Simulation summary

Th2Ta4Al7 [R-3m] / r2SCAN / mean atomic volume: 18.6 A^3/atom
Nd₂WO₆ (neodymium oxytungstate) [I4₁/acd, tetragonal] / r2SCAN / rigidity modulus: 49 GPa / modulus of elasticity in tension: 128 GPa
Mg₂Mo₃N₁₀Si₂Ta₂ [C2/m, monoclinic] / r2SCAN / rigidity modulus: 99 GPa / modulus of elasticity in tension: 241 GPa
chalcopyrite cadmium germanium phosphide / DD-RSH-CAM with spin-orbit coupling / computed VBM–CBM gap: 1.70 eV [experiment: band gap 1.8 eV (chalcopyrite, 298 K)]
Al6CrO12 [R-3] / HSE06 / computed VBM–CBM gap: 2.04 eV
double perovskite strontium aluminum tantalate [Fm-3m, cubic] / r2SCAN / dimensionless Fröhlich parameter α (electrons): 2.88 / Eb of the large electron polaron: 225.2 meV / electron large-polaron effective mass: 1.857 m₀ / dimensionless Fröhlich parameter α (holes): 3.62 / Eb of the large hole polaron: 286.5 meV / m_pol* (large hole polaron): 4.118 m₀
N₄NaZr₃ [R-3m, rhombohedral] / r2SCAN / E_form: -1.67 eV/atom
Ag₅CuNa₂O₈ [P-4m2, tetragonal] / r2SCAN / rigidity modulus: 29 GPa / modulus of elasticity in tension: 81 GPa
C₆Nb₇Pb₂ [P-3m1, trigonal] / r2SCAN / magnetic moment: 0.00 μ_B/atom
LiNa₇ [Fm-3m, cubic] / r2SCAN / mean atomic volume: 35.4 A^3/atom
B₂GeMgO₆ [R-3, rhombohedral] / r2SCAN / mean atomic volume: 8.7 A^3/atom
Au₂BiLa₄Y [P2₁2₁2₁, orthorhombic] / r²SCAN+rVV10 / computed VBM–CBM gap: 0.00 eV
Ca₂₁HgSn₆Te₂₈ [R-3, rhombohedral], neutral calcium-site vacancy / r2SCAN / M_tot(with vacancy) − M_tot(pristine): 0.00 Bohr magnetons
YFe4P2 [P42/mnm], (110) surface / r2SCAN / γ_surf: 1.71 J m-2
Nb₈O [Fmmm, orthorhombic] / r2SCAN / computed VBM–CBM gap: 0.00 eV
B₄Fe₃V(112) surface [Pmm2, orthorhombic] / r2SCAN / γ_surf: 2.75 J m-2